Within HSE, the Si_Ga–Vac_Ga complex in beta-Ga2O3 (charge -1, spin 1/2, on the Ga site with 4 O at a mean 1.84 Å and the Ga site with 4 O at a mean 1.84 Å, about Cs symmetry, nucleus: Ga with 4 O at 1.84 Å, 4.24 Å from the atom with the most spin) (remark: this charge is never the stable one; the isotropic part lacks core polarization) is found to have a smallest-magnitude principal value of the ⁶⁹Ga hyperfine tensor of 2.60 MHz, a ⁶⁹Ga principal hyperfine coupling constant (second largest in magnitude) of 2.70 MHz and a principal value of A(⁶⁹Ga) with the greatest magnitude of 12.3 MHz.